Simulation summary

At the G0W0@ωB97X-D3(BJ)//ωB97X-D3(BJ) level, gaseous Si(OMe)3(OAc) (name: (acetato)trimethoxysilane) (remark: not checked against measurements) shows a binding energy of occupied level 24, counted from the highest, with levels of like energy grouped of 33.6 eV.